Computed values

an adsorbed Ge monomer on Si(100)-(2×1) with one Cl at each end of every surface dimer was studied in r2SCAN+rVV10 (remark: a lower site may have been missed; the adatom is metastable, as it's lower once it enters or rearranges the surface), where its distance to the nearest Si atom (at its lowest site) equals 2.51 Å, its height above the clean surface's outermost atom (at its lowest site) equals -2.00 Å, its Bader charge (at its lowest site) equals 0.10 e and its magnitude of its Hirshfeld spin moment (at its lowest site) equals 0.00 μB.